{"formula": "Sn (100) in contact with LaInO3 (100) (orthorhombic perovskite structure)", "xc": "r2SCAN+rVV10", "equilibrium interfacial distance d0 [Å]": 2.05}
{"formula": "Ni(111) on LiF(001) (rock salt structure)", "xc": "r2SCAN+rVV10", "equilibrium interfacial distance d0 [Å]": 2.60}
{"formula": "TiAl (101) in contact with Pt-ended PtCoO2 (0001) (delafossite structure)", "xc": "r2SCAN+rVV10", "equilibrium interfacial distance d0 [Å]": 2.00}
{"formula": "Ti (0001) in contact with PbF2 (110) (fluorite structure)", "xc": "r2SCAN+rVV10", "remark": "the interface didn't stay intact", "equilibrium interfacial distance d0 [Å]": 1.13}
{"formula": "Ni (111) in contact with CdF2 (110) (fluorite structure)", "xc": "r2SCAN+rVV10", "equilibrium interfacial distance d0 [Å]": 2.15}
{"formula": "Ni (111) in contact with B-ended HfB2 (0001) (aluminium diboride structure)", "xc": "r2SCAN+rVV10", "equilibrium interfacial distance d0 [Å]": 1.72}
{"formula": "Ag(111) on LaScO3(001) (orthorhombic perovskite structure)", "xc": "r2SCAN+rVV10", "equilibrium interfacial distance d0 [Å]": 2.26}
{"formula": "Pt (001) in contact with TiO2 (101) (rutile structure)", "xc": "r2SCAN+rVV10", "equilibrium interfacial distance d0 [Å]": 1.64}
{"formula": "Pt (111) in contact with Zr-ended CaZrO3 (010) (orthorhombic perovskite structure)", "xc": "r2SCAN+rVV10", "equilibrium interfacial distance d0 [Å]": 2.12}
{"formula": "TiAl(101) on Pb-ended PbTiO3(100) (tetragonal perovskite structure)", "xc": "r2SCAN+rVV10", "equilibrium interfacial distance d0 [Å]": 2.45}
{"formula": "Mo (110) in contact with LaAlO3 (10−14) (rhombohedral perovskite structure)", "xc": "r2SCAN+rVV10", "equilibrium interfacial distance d0 [Å]": 1.66}
{"formula": "Ag (001) in contact with ZrO2 (111) (baddeleyite structure)", "xc": "r2SCAN+rVV10", "equilibrium interfacial distance d0 [Å]": 2.04}
{"formula": "Co (0001) in contact with LaOCl (001) (matlockite structure)", "xc": "r2SCAN+rVV10", "equilibrium interfacial distance d0 [Å]": 2.31}
{"formula": "V (110) in contact with Y2SiO5 (001) (X2 oxyorthosilicate structure)", "xc": "r2SCAN+rVV10", "equilibrium interfacial distance d0 [Å]": 1.45}
{"formula": "Au (111) in contact with YAlO3 (001) (orthorhombic perovskite structure)", "xc": "r2SCAN+rVV10", "equilibrium interfacial distance d0 [Å]": 2.24}
{"formula": "Co (0001) in contact with ZnTiO3 (10−14) (ilmenite structure)", "xc": "r2SCAN+rVV10", "equilibrium interfacial distance d0 [Å]": 1.37}
{"formula": "Pt (001) in contact with AlN (10−10) (wurtzite structure)", "xc": "r2SCAN+rVV10", "equilibrium interfacial distance d0 [Å]": 2.01}
{"formula": "NiAl (110) in contact with TiSi2 (111) (C49 structure)", "xc": "r2SCAN+rVV10", "equilibrium interfacial distance d0 [Å]": 1.72}
{"formula": "TiAl (101) in contact with YF3 (010) (β-YF3 structure)", "xc": "r2SCAN+rVV10", "equilibrium interfacial distance d0 [Å]": 1.56}
{"formula": "Au (111) in contact with YTaO4 (−111) (M′-fergusonite structure)", "xc": "r2SCAN+rVV10", "equilibrium interfacial distance d0 [Å]": 2.32}
{"formula": "K(110) on ZrO2(001) (tetragonal zirconia structure)", "xc": "r2SCAN+rVV10", "equilibrium interfacial distance d0 [Å]": 2.05}
{"formula": "Pt3Sn(111) on TiO2(001) (anatase structure)", "xc": "r2SCAN+rVV10", "equilibrium interfacial distance d0 [Å]": 2.28}
{"formula": "Nb(110) on Al2O3(100) (β-gallia structure)", "xc": "r2SCAN+rVV10", "equilibrium interfacial distance d0 [Å]": 2.45}
{"formula": "RuAl (110) in contact with Al2O3 (100) (β-gallia structure)", "xc": "r2SCAN+rVV10", "equilibrium interfacial distance d0 [Å]": 2.57}